crystal, space group, case, method, remark, result, observed
Sc3 Se1(100), No. 82, 11.0 Å film, HISS, doubtful: it includes the strain energy of another functional's geometry, surface formation energy 1.10 J m⁻², -
rock-salt KBr, -, -, HSE06 hybrid DFT, -, calculated widest gap in the density of states around E_F 5.530 eV; calculated energy gap between occupied and unoccupied states 5.530 eV, band gap 7.4 eV
Sr2SnO4, P42/ncm, "Au substituting for Sn, 1 in 4", r2SCAN meta-GGA, -, energy of substitution 6.32 eV, -
ordered Sr2Si0.5Ge0.5O4, No. 65, -, rSCAN, -, effective mass of electrons 0.45 mₑ, -
S1 Se5 Sn5, No. 12, -, GGA-PBEsol, -, ΔH_f -0.40 eV atom⁻¹, -
Ta3Ir5, Cmmm, "neutral Ir vacancy (site 3 of 3), 32-atom cell", SG4, -, density of states within about 0.4 eV of the Fermi energy 0.674 states/eV per atom, -
Cu2 Si1 Te4, No. 121, "I_Te center, 3.12% I", r2SCAN+D3(BJ)+SOC, -, density of states within about 0.4 eV of the Fermi energy 0.561 states/eV per atom, -
In2 S1(10-10), No. 157, 11.4 Å film, HSE06 hybrid DFT, -, valence band maximum below the vacuum level 4.29 eV, -